{"formula": "As2 K2 Sn1", "sg": "Ibam, no. 72", "case": "+1.6% uniaxial strain along [010]", "xc": "HSE", "computed energy band gap [eV]": 1.63}
{"formula": "Mo1 Te4 W1", "sg": "Amm2, no. 38", "xc": "HSE", "remark": "doubtful: it includes the strain energy of another functional's geometry", "ΔE_f [eV per atom]": -0.22}